With PBEsol, we obtain for diffusion of nickel-site zinc via nickel vacancies in MnP-type NiSi (path: the lowest for long-range travel along one line) (remark: a rival form or path lies close; not checked against measurements) a lowest principal value of the migration dipole tensor, P_saddle − ⟨P_ground⟩ with the ground state averaged over its orientations (positive when it dilates the lattice) of 2.9 eV, an intermediate principal component of the activation elastic dipole, saddle point minus orientation-averaged ground state (positive if it expands the crystal) of 6.3 eV and a maximum eigenvalue of the elastic dipole difference P_saddle − ⟨Pgs⟩, with ⟨ ⟩ the average over orientations (positive = expansive) of 17.3 eV.
With HSE06, we obtain for magnesium diffusing interstitially in alpha-quartz SiO2 (path: the lowest for long-range travel along one line, charge +2) (remark: not checked against measurements) a lowest principal value of the migration dipole tensor, P_saddle − ⟨P_ground⟩ with the ground state averaged over its orientations (positive when it dilates the lattice) of -1.9 eV, an intermediate principal component of the activation elastic dipole, saddle point minus orientation-averaged ground state (positive if it expands the crystal) of 1.8 eV and a maximum eigenvalue of the elastic dipole difference P_saddle − ⟨Pgs⟩, with ⟨ ⟩ the average over orientations (positive = expansive) of 2.7 eV.